Simulation summary

crystal; symmetry; theory; remark; ΔE_f [eV per atom]
tetragonal Ba2AuTlO4; P4/mmm, No. 123; DFT-LDA; doubtful: it includes the strain energy of another functional's geometry; -1.75